DFT results

Crystal	Case	Functional	TS bond length of the new Zr-H bond [angstrom]	TS bond length of the scissile C-H bond [angstrom]	TS bond length of the scissile Zr-N bond [angstrom]
hydroxylated monoclinic ZrO2(-111), with 4.5 bridging OH per nm²	reaction O-Zr(NMe2)3* → O-ZrH(NMe2)2* + MeN=CH2 (β-hydride elimination; following O-H* + Zr(NMe2)4 → O-Zr(NMe2)3* + HNMe2; the grafted Zr is bonded to two O of the surface), 1.33 nm² cell	r2SCAN+rVV10	1.95	2.36	2.46